r²SCAN+rVV10 run on α-cristobalite SiO2(101) with 4.9 single silanols per nm², C atom (in C6H6N; bonded to H and 2 C; one of 5 alike) of the adsorbed product of the step OH* + aniline → NHPh* + H2O, coverage 0.61 per nm² (remark: the product may have lower forms) finished: carbon–hydrogen bond length = 1.09 Å, lower end of the C–C bond-length range = 1.39 Å, longest C–C bond = 1.40 Å, z coordinate relative to the highest non-hydrogen atom of the slab without adsorbate = 1.4 Å